DFT results

## CH4 adsorbed on H-terminated Ge(110), with one H on each top Ge atom, not dissociated, surface concentration 0.74E14 cm-2
ωB97M-V//r²SCAN+rVV10 results
remark: not checked against measurements
adsorption energy (negative if bound): -0.12 eV

## CoCp2 adsorbed on Si(111), with one CH3 on each top Si atom, not dissociated, surface concentration 0.87E14 cm-2
rev-vdW-DF2//r²SCAN+rVV10 results
remark: not checked against measurements
adsorption energy (negative if bound): -0.33 eV

## IrF6 adsorbed on Ir(211) precovered with 5.5 H per nm², 1.09 nm² cell
RPBE//rev-vdW-DF2 results
remark: the same calculation in rev-vdW-DF2 missed its lab check on clean surfaces
adsorption energy (negative if bound): -0.85 eV

## WF6(ads) on diamond(111) with one C–H bond per topmost C atom, not dissociated, surface concentration 1.14E14 cm-2
HSE06-D3//r²SCAN+rVV10 results
remark: not checked against measurements; the program warned about an electronic state; the gap nearly closes, so it's sensitive to the cell and method
adsorption energy (negative if bound): -0.32 eV

## HCOOH on N(CH3)2-precovered Mo(321) (3.6 N(CH3)2/nm²), 1.11 nm² surface supercell
rev-vdW-DF2 results
remark: this method missed its lab check on clean surfaces
adsorption energy (negative if bound): -1.49 eV
change in adsorption energy from the clean surface (positive if weaker): 0.28 eV

## Ta(NMe2)5 adsorbed on fluorinated bixbyite In2O3(111), with 3.4 bridging F per nm², not dissociated, surface concentration 0.56E14 cm-2
r²SCAN+rVV10 results
remark: not checked against measurements; a bond of the surface opens
adsorption energy (negative if bound): -2.10 eV

## adsorbed SiBr2 on Sc–Si-terminated ScSi(010) (lattice constants ordered c < a < b)
optB88-vdW//rev-vdW-DF2 results
remark: the same calculation in rev-vdW-DF2 missed its lab check
adsorption energy (negative if bound): -3.47 eV
formation energy (against HBr(g), SiH4(g) and H2(g)): -3.74 eV

## pyridine adsorbed on β-Si3N4(10-10) with 4.5 NH2 and 4.5 NH per nm², not dissociated, surface concentration 0.76E14 cm-2
ωB97M-V//r²SCAN+rVV10 results
remark: not checked against measurements
adsorption energy (negative if bound): -0.64 eV

## adsorbed N(CH3)3 on Al/Ru-terminated RuAl(110)
optB88-vdW//rev-vdW-DF2 results
remark: the same calculation in rev-vdW-DF2 missed its lab check
adsorption energy (negative if bound): -1.16 eV
formation energy (against CH4(g), NH3(g) and H2(g)): 1.45 eV

## atomic Cl adsorbed on δ-Ni2Si(100) (indexed with b < a < c, Ni termination) pre-dosed to 5.7 SiCl per nm², 1.05 nm² surface supercell
r²SCAN+rVV10//rev-vdW-DF2 results
remark: the same calculation in rev-vdW-DF2 missed its lab check on clean surfaces; the layer rearranges into a higher form than its reference, and a lower one may exist
adsorption energy (negative if bound): -2.99 eV
change in adsorption energy from the clean surface (positive if weaker): 0.70 eV

## Si2H6* on O-precovered Ru(10-15), 8.9 O nm⁻², 1.35 nm² surface supercell
RPBE//rev-vdW-DF2 results
remark: the same calculation in rev-vdW-DF2 missed its lab check on clean surfaces; it may split as it lands; the search may have missed a lower arrangement of the layer
adsorption energy (negative if bound): 0.03 eV

## GaMe3 adsorbed on GaAs(100)-(2×2), ending in As-S pairs, not dissociated, surface concentration 0.78E14 cm-2
r²SCAN+rVV10 results
remark: not checked against measurements; at best metastable, as a reacted form is lower in r2SCAN+rVV10
adsorption energy (negative if bound): -0.82 eV